First-principles data

| Compound | Space group | Functional | Bulk modulus B [GPa] | experiment |
|---|---|---|---|---|
| AlPO₄-34 | - | r²SCAN | 51 | AlPO4 (phase not stated): bulk modulus = 36 GPa |
| C6 Cr3 Li3 O24 Sc4 | P1̄, #2 | r²SCAN | 73 | - |
| Cl1 O1 Rh1 | P6₃mc, #186 | r²SCAN | 42 | - |
| N16 Sr8 Ti7 V1 | P4mm, #99 | r²SCAN | 131 | - |
| Ge2 Sb4 Se3 | R3̄m, #166 | r²SCAN+rVV10 | 36 | - |
| Cu1 Ir2 O6 | C2/m, #12 | r²SCAN+U+rVV10 | 139 | - |
| Al2 Ni1 O6 Ti1 | R3, #146 | r²SCAN | 233 | - |
| Mn1 S1 | P6₃/mmc, #194 | r²SCAN+rVV10 | 81 | Mn1 S1 (alabandite, Fm-3m): bulk modulus = 81 GPa (isothermal, static compression) |